With LDA on r²SCAN+rVV10 geometries, we obtain for a capacitor stack at 0 V (film: wurtzite AlN (0001), both electrodes: Ru (0001)) (12 cation planes thick, hcp Ru strained to fit the film, abrupt single-domain model) (remark: the same calculation in HSE06 missed its lab check; sensitive to the k-mesh) a conduction-band offset from the electrode Fermi level (P away from the interface) of 2.63 eV, a φBn at the interface where P points from the film into the electrode of 2.80 eV, a depth of the valence-band maximum below the electrode Fermi level (P away from the interface) of 1.70 eV and a depth of the valence-band maximum below the electrode Fermi level (P toward the interface) of 1.53 eV.
Calculations on a shorted capacitor of wurtzite GaN (0001) between N-ended TaN(111) electrodes (8 cation planes thick, rock-salt TaN strained to fit the film, abrupt single-domain model) with PBEsol in Quantum ESPRESSO on r²SCAN+rVV10 geometries (remark: the same calculation in HSE06 missed its lab check; an electrode reconstructed; in GaN, electron barriers came out too high and hole barriers too low) yield a conduction-band offset from the electrode Fermi level (P away from the interface) of 0.94 eV, a φBn at the interface where P points from the film into the electrode of 0.65 eV, a depth of the valence-band maximum below the electrode Fermi level (P away from the interface) of 1.00 eV and a depth of the valence-band maximum below the electrode Fermi level (P toward the interface) of 1.30 eV.
Calculations on a shorted capacitor of tetragonal (P4mm) BaTiO3 (001) between Rh-ended RhAl(001) electrodes (16 cation planes thick, ending in TiO2 below and BaO above, CsCl-type RhAl strained to fit the film, abrupt single-domain model, polarized toward the top interface, reached by spontaneous reversal from the opposite polarity) with TASK on r²SCAN+rVV10 geometries (remark: the same calculation in HSE06 missed its lab check; the electrode is strained by up to 5.7%) yield a conduction-band offset from the electrode Fermi level (P away from the interface) of 0.43 eV, a φBn at the interface where P points from the film into the electrode of 0.50 eV, a depth of the valence-band maximum below the electrode Fermi level (P away from the interface) of 2.20 eV and a depth of the valence-band maximum below the electrode Fermi level (P toward the interface) of 2.13 eV.
Calculations on the short-circuited Pd/PbTiO3/Pd heterostructure (tetragonal P4mm film, all layers (001)-oriented) (17 cation planes thick, ending in PbO, fcc Pd strained to fit the film, abrupt single-domain model) with TASK on r²SCAN+rVV10 geometries (remark: the same calculation in HSE06 missed its lab check) yield a conduction-band offset from the electrode Fermi level (P away from the interface) of 1.75 eV, a φBn at the interface where P points from the film into the electrode of 0.79 eV, a depth of the valence-band maximum below the electrode Fermi level (P away from the interface) of 0.77 eV and a depth of the valence-band maximum below the electrode Fermi level (P toward the interface) of 1.73 eV.